First-principles data

Within r2SCAN+rVV10 shifted to the HSE06 gap, Ba₂Cu₂USe₅ [C2/m, #12] is found to have a static refractive index n(0) of 2.66, an electronic contribution to the dielectric constant of 7.09, a 589 nm refractive index of 3.06, a Δn (long-wavelength limit) of 0.177, a Δn(589 nm) of 0.383 and a direct-transition absorption onset at α = 1 × 10⁴ cm⁻¹ of 1.70 eV. FrPb(CO₃)F [P6̄m2, #187] was studied in r2SCAN shifted to the HSE06 gap, where its static refractive index n(0) equals 1.80, its electronic contribution to the dielectric constant equals 3.22, its 589 nm refractive index equals 1.83, its Δn (long-wavelength limit) equals 0.119, its Δn(589 nm) equals 0.128 and its Abbe number Vd equals 33. Fr₅CuO₂Te [P4/mmm, #123] was studied in r2SCAN+rVV10 shifted to the HSE06 gap, where its static refractive index n(0) equals 1.95, its electronic contribution to the dielectric constant equals 3.81, its 589 nm refractive index equals 2.05, its Δn (long-wavelength limit) equals 0.022, its Δn(589 nm) equals 0.040 and its direct-transition absorption onset at α = 1 × 10⁴ cm⁻¹ equals 3.10 eV. Within r2SCAN shifted to the HSE06 gap, Na₂Cr₂SiSe₆ [C2/m, #12] is found to have a static refractive index n(0) of 2.75, an electronic contribution to the dielectric constant of 7.58, a 589 nm refractive index of 3.29, a Δn (long-wavelength limit) of 0.397, a Δn(589 nm) of 0.817 and a direct-transition absorption onset at α = 1 × 10⁴ cm⁻¹ of 2.22 eV. Within r2SCAN shifted to the HSE06 gap, MgCd₂O₃ [Cc, #9] is found to have a static refractive index n(0) of 1.99, an electronic contribution to the dielectric constant of 3.97, a 589 nm refractive index of 2.31, a Δn (long-wavelength limit) of 0.009, a Δn(589 nm) of 0.030 and a direct-transition absorption onset at α = 1 × 10⁴ cm⁻¹ of 2.05 eV. Within r2SCAN+rVV10 shifted to the HSE06 gap, Rb₃Sr₂UTe₆ [C2/m, #12] is found to have a static refractive index n(0) of 2.44, an electronic contribution to the dielectric constant of 5.94, a 589 nm refractive index of 2.41, a Δn (long-wavelength limit) of 0.121, a Δn(589 nm) of 0.320 and a direct-transition absorption onset at α = 1 × 10⁴ cm⁻¹ of 1.59 eV. Within r2SCAN+rVV10 shifted to the HSE06 gap, Rb₂SrCeS₄ [P2/m, #10] is found to have a static refractive index n(0) of 2.14, an electronic contribution to the dielectric constant of 4.58, a 589 nm refractive index of 2.32, a Δn (long-wavelength limit) of 0.180, a Δn(589 nm) of 0.280 and a direct-transition absorption onset at α = 1 × 10⁴ cm⁻¹ of 2.48 eV. Within r2SCAN+U shifted to the HSE06 gap, Li₄NiFeO₆ [C2, #5] is found to have a static refractive index n(0) of 2.44, an electronic contribution to the dielectric constant of 5.94, a 589 nm refractive index of 2.64, a Δn (long-wavelength limit) of 0.220, a Δn(589 nm) of 0.289 and a direct-transition absorption onset at α = 1 × 10⁴ cm⁻¹ of 2.75 eV. Fr₂CuAsCl₆ [Fm3̄m, #225] was studied in r2SCAN+rVV10 shifted to the HSE06 gap, where its static refractive index n(0) equals 2.36, its electronic contribution to the dielectric constant equals 5.59, its 589 nm refractive index equals 2.68, its direct-transition absorption onset at α = 1 × 10⁴ cm⁻¹ equals 2.77 eV, its calculated blueshift of the absorption onset from the bandgap equals 1.23 eV and its direct-transition absorption onset at α = 10 × 10⁴ cm⁻¹ equals 2.79 eV. Within r2SCAN shifted to the HSE06 gap, Ba₂Cu₅F₁₄ [C2/c, #15] is found to have a static refractive index n(0) of 1.56, an electronic contribution to the dielectric constant of 2.43, a 589 nm refractive index of 1.58, a Δn (long-wavelength limit) of 0.050, a Δn(589 nm) of 0.056 and an Abbe number Vd of 49. Within r2SCAN+rVV10 shifted to the HSE06 gap, Cs₃PrPm₂S₆ [C2/m, #12] is found to have a static refractive index n(0) of 2.18, an electronic contribution to the dielectric constant of 4.75, a 589 nm refractive index of 2.29, a Δn (long-wavelength limit) of 0.076, a Δn(589 nm) of 0.097 and an Abbe number Vd of 13. Ba₂VO₄ [Pnma, #62] was studied in r2SCAN+U shifted to the HSE06 gap, where its static refractive index n(0) equals 1.94, its electronic contribution to the dielectric constant equals 3.75, its 589 nm refractive index equals 1.99, its Δn (long-wavelength limit) equals 0.046, its Δn(589 nm) equals 0.037 and its direct-transition absorption onset at α = 1 × 10⁴ cm⁻¹ equals 2.58 eV.